DFT results

Task: estimate the PET-MAD-S 1.6+D3(BJ) (machine-learned potential) result for tetragonal In2GaP2Sb [I-4m2].
Answer: incompressibility 62 GPa

Task: estimate the PET-OMat-S (machine-learned potential) result for orthorhombic BeHg3S4 [Amm2].
Answer: incompressibility 54 GPa

Task: estimate the PET-OMat-S+D3(BJ) (machine-learned potential) result for rhombohedral Li2HCl [R-3m].
Answer: incompressibility 36 GPa

Task: estimate the PET-MAD-S 1.6 (machine-learned potential) result for monoclinic La2C2N4ClF [Pm].
Answer: incompressibility 75 GPa

Task: estimate the PET-OMat-S (machine-learned potential) result for tetragonal ScRhCoSi2 [I-4m2].
Answer: incompressibility 156 GPa

Q: What does PBEsol give for tetragonal TiNb3 [P4/mmm]?
A: The incompressibility is 165 GPa.

Q: What does PBEsol give for Ti3AuAl2 [P4/mmm]?
A: The incompressibility is 132 GPa.

Q: What does PBEsol give for monoclinic Cd3Zn2Te4Se [Cm]?
A: The incompressibility is 46 GPa.

Task: estimate the r2SCAN result for monoclinic La2Ir2Al3 [C2/m].
Answer: incompressibility 104 GPa

Q: What does PBEsol give for cubic Ba2AuP [Fm-3m]?
A: The incompressibility is 44 GPa.

Q: What does PBEsol give for monoclinic Bi6Sb4SeS [C2/m]?
A: The incompressibility is 60 GPa.

Q: What does WC give for orthorhombic Sr3CaS4 [Cmmm]?
A: The incompressibility is 56 GPa.